{"compound": "In3Al2As2Sb3", "space_group": "Cm", "system": "+2% biaxial strain in the (001) plane, other dimensions held", "method": "DFT (PBEsol)", "energy relative to the unstrained cell [meV/atom]": 8.407, "mean in-plane stress, positive in tension [GPa]": 2.183}
{"compound": "CaAu5Si2", "space_group": "Immm", "method": "OFR2", "remark": "doubtful: it includes the strain energy of another functional's geometry", "formation energy [eV/atom]": -0.3}
{"compound": "Co2PtCu4Al3", "space_group": "P3m1", "method": "MACE-MPA-0 (machine-learned potential)", "elastic constant C44 [GPa]": 40.21, "Poisson's ratio (Hill average)": 0.346, "longitudinal speed of sound in a polycrystal [km/s]": 4.802, "transverse speed of sound in a polycrystal [km/s]": 2.328, "elastic Debye temperature [K]": 321.2}
{"compound": "MgBe3SeTe3", "space_group": "Amm2", "method": "GAM", "mean electron effective mass [m_e]": 0.29}